With r2SCAN shifted to the HSE06 gap, we obtain for Nd2CuScS5 (space group Cmc21, orthorhombic) a refractive index at long wavelengths of 2.90, an electronic permittivity of 8.41, a refractive index at 589 nm of 2.90, a birefringence at long wavelengths of 0.064, a birefringence at 589 nm of 0.279 and an onset of direct absorption at 1 per μm of 1.45 eV.

Calculations on monoclinic CoC2O4·2H2O with r2SCAN+U+rVV10 shifted to the HSE06 gap yield a refractive index at long wavelengths of 1.64, an electronic permittivity of 2.70, a refractive index at 589 nm of 1.67, a birefringence at long wavelengths of 0.284, a birefringence at 589 nm of 0.307 and a Abbe number of 42.

Calculations on BaScF5 (space group Immm, orthorhombic) with r2SCAN shifted to the HSE06 gap yield a refractive index at long wavelengths of 1.42, an electronic permittivity of 2.02, a refractive index at 589 nm of 1.43, a birefringence at long wavelengths of 0.024, a birefringence at 589 nm of 0.025 and a Abbe number of 84.

Calculations on Ag4MgF6 (space group P4/mnc, tetragonal) with r2SCAN shifted to the HSE06 gap yield a refractive index at long wavelengths of 1.73, an electronic permittivity of 2.98, a refractive index at 589 nm of 1.76, a birefringence at long wavelengths of 0.028, a birefringence at 589 nm of 0.030 and an onset of direct absorption at 1 per μm of 3.69 eV.